{"compound": "(110) NiF2 surface", "system": "reaction Ni* + 2 F* + 2 HNMe2(g) → Ni vacancy + Ni(NMe2)2(g) + 2 HF(g) at a top Ni atom (originally bonded to 5 F), surface unit cell of 1.20 nm²", "method": "HSE06-D3(BJ)//r2SCAN+rVV10", "remark": "r2SCAN+rVV10 missed its lab check on which materials etch; its electronic state is in doubt", "total reaction energy per atom removed [eV]": 5.98}
{"compound": "In on Si's site near the interface of amorphous SiO2 on amorphous InGaZnO4", "system": "0.2 Å into the amorphous SiO2 from interface 1, at a site bonded to 4 O", "method": "hybrid DFT (HSE06)", "remark": "one site in one model; shallow levels aren't counted; a charge may be bound only by the small cell", "stable charge state at the VBM of amorphous InGaZnO4 [e]": 1, "charge state of lowest formation energy at the conduction band minimum of amorphous InGaZnO4 [e]": -1}
{"compound": "the aqueous cleavage of the Si-O bond of SiF3-OSi(OH)3 (a cluster model of SiO2) by OH⁻", "system": "1 further explicit water, etchant at 1 mol/L, associative path", "method": "ωB97M-V/C-PCM//B3LYP-D4", "remark": "this method missed its lab check; with so few waters the separated reactants lie too high, so the etchant seems too reactive", "Gibbs free energy change from the separated reactants to the product complex at 25 °C [kJ mol⁻¹]": -127.3}
{"compound": "2H-MoSe2 (space group P63/mmc) with Zr replacing 4.17% of the Mo atoms (6.7×10²⁰ cm⁻³)", "system": "bulk layered compound, periodic impurities in the neutral charge state, lattice vectors from r2SCAN+rVV10 before doping, SOC off", "method": "HSE06 on r2SCAN+rVV10 geometries", "remark": "not checked against measurements; its carriers are neither clearly free nor bound", "shift of the lowest split CBM level upon doping [eV]": -0.019, "spectral weight (split conduction band edge, lowest level) [%]": 39, "shift with doping of the next-to-lowest level of the split conduction band minimum (CBM) [eV]": 0.057, "Bloch spectral weight of the next-to-lowest level of the split CB edge [%]": 34, "shift ΔE of the third-lowest CBM-derived level upon doping [eV]": 0.106, "spectral weight of the third-lowest level into which the conduction band edge splits [%]": 18}
{"compound": "sinoite (Si2N2O)", "system": "Co dopant on a Si site, charge 0, spin 5/2, about C1 symmetry, nucleus: N with 2 Si at 1.70 to 1.71 Å and 1 Co at 1.83 Å, 1.83 Å from the atom with the most spin", "method": "hybrid DFT (HSE06)", "a_iso(¹⁴N) [MHz]": 9.29, "¹⁴N anisotropic hyperfine constant b (A∥ = a + 2b) [MHz]": -1.86, "quadrupolar coupling constant CQ for nitrogen-14 [MHz]": -0.70, "η": 0.33, "Voronoi atomic spin population ρ [electrons]": 0.370, "net s-electron spin within the atom's projector augmented-wave sphere [electrons]": 0.020}
{"compound": "heterobilayer with ZrS2 on top of polar CuInP2Se6", "system": "√3×√3 on 1×1, rotated 30°, polar layer strained to match, dipole switched from pointing away from ZrS2 to pointing toward it", "method": "HSE06-D3(BJ) on r2SCAN+rVV10 geometries", "remark": "not checked against measurements", "change in the electrostatic potential jump across the slab (upper minus lower vacuum) [V]": 0.707}
{"compound": "periclase (MgO)", "system": "Ga–H complex (Ga_Mg–H_i), charge -1, spin 1/2, about C3v symmetry, nucleus: O with 6 Mg at 2.03 to 2.19 Å and 1 H at 2.09 Å, 3.7 Å from the atom with the most spin", "method": "PBEsol on HSE06 geometries", "remark": "this charge is never the stable one", "Fermi contact hyperfine coupling a_iso of ¹⁷O [MHz]": -18.3, "axial component of the ¹⁷O hyperfine tensor, (A∥ − A_iso)/2 [MHz]": -4.69, "¹⁷O CQ [MHz]": 0.80, "Voronoi atomic spin population ρ [electrons]": 0.028}
{"compound": "tetragonal TiBaO3", "space_group": "P4mm, #99", "system": "interstitial Li", "method": "HSE06 + a hydrogenic model with r2SCAN's band mass", "remark": "the perfect host is probably unstable at 0 K; a lower state may be missing; the host's gap is unsure; this method missed its lab check", "(0/+) thermodynamic transition level above the valence band edge [eV]": 3.35, "donor ionization energy (0/+) [eV]": 0.00}
{"compound": "the product complex of the gas-phase protolysis RhCp(CO)2 + HBr → RhBr(CO)2 + CpH", "system": "singlet", "method": "ωB97M-V//ωB97X-D3(BJ)", "remark": "not checked against measurements", "298 K enthalpy referenced to the isolated reactants [kJ mol⁻¹]": -38.5}
{"compound": "α-quartz SiO2", "space_group": "P3_221, #154", "system": "Ga–K complex (Ga_Si–K_i), charge +1, spin 1/2, about C1 symmetry, nucleus: O with 1 Si at 1.62 Å, 1 Ga at 1.81 Å and 1 K at 2.77 Å, 2.47 Å from the atom with the most spin", "method": "hybrid DFT (HSE06)", "remark": "HSE06, which gave the structure, may spread the hole too far", "oxygen-17 hyperfine interaction tensor eigenvalue closest to zero [MHz]": 11.2, "¹⁷O A-tensor eigenvalue of intermediate magnitude [MHz]": 11.8, "largest-magnitude principal value of the ¹⁷O hyperfine tensor [MHz]": -99.8, "core correction A1c to the ¹⁷O Fermi-contact hyperfine coupling [MHz]": 31.1}
{"compound": "β-Si3N4(0001) (NH2: 6.0 nm⁻², NH: 6.0 nm⁻²)", "system": "band of the rock of NH2 bonded to Si (the highest in wavenumber of 3 such; one mode per cell) at the reacting site after the step N-H* + Hf(NMe2)4 → N-Hf(NMe2)3* + HNMe2, 1.5 nm² supercell", "method": "r2SCAN+rVV10", "remark": "not checked against measurements; the product may have lower forms", "IIR per cell (E ⊥ surface) [km/mol]": 8.3}
{"compound": "the aqueous cleavage of the Si-Si bond of SiHF2-SiH3 (a cluster model of silicon) by acid hydrolysis with H3O⁺", "system": "3 further explicit waters, etchant at 1 mol/L, an alternative to the lowest path found, direct path with no adduct", "method": "ωB97M-V/SMD//B3LYP-D4", "remark": "this method missed its lab check; probably too high, as the hydronium must stay beside the bond", "free energy of activation ΔG_act (25 °C, max. rise from reactants or any prior minimum) [kJ mol⁻¹]": 154.1}
{"compound": "a single P adatom on Ag(111)", "method": "transition-state theory on RPBE with r2SCAN+rVV10's prefactor", "remark": "the same calculation in r2SCAN+rVV10 missed its lab check on barriers; only a scale, as the barrier is under 3 kT", "rate constant k_hop(250 °C) per path, easiest direction [s⁻¹]": 3.8e+11, "rate constant k_hop(400 °C) per path, easiest direction [s⁻¹]": 6.5e+11}
{"compound": "Ti substituting for Si at the Σ9 (221)[1-10] symmetric tilt grain boundary in fluorite CoSi2", "system": "0.79 solute atoms per nm²", "method": "DFT (r2SCAN)", "remark": "not checked against measurements", "segregation energy at the most favourable site relative to the corresponding bulk CoSi2 site, negative if bound [eV]": -1.27}
{"compound": "surface reaction SiI3* → SiI2* + I* on nickel-terminated δ-Ni2Si(100) (axes b < a < c) precovered with 13.4 silicon atoms/nm²", "system": "1.05 nm² surface supercell", "method": "rev-vdW-DF2", "remark": "this method missed its lab check on clean surfaces' barriers; the surface itself rearranges", "activation energy from the adsorbed reactant [eV]": 0.49, "reverse Ea relative to isolated adsorbed products [eV]": 1.01}
{"compound": "monoclinic ZrO2", "system": "Al–C complex (Al_Zr–C_O), lowest-energy configuration for each charge state", "method": "hybrid DFT (HSE06)", "remark": "the supercell may bias an open shell's anisotropy; not checked against measurements", "change in formation energy per unit tensile biaxial strain in the (001) plane for charge state +2 with the Fermi level at the valence band maximum [meV/%]": -62, "slope of defect formation energy vs. tensile strain, uniaxial stress along [100], charge +2, Fermi level at the valence band edge [meV/%]": -40}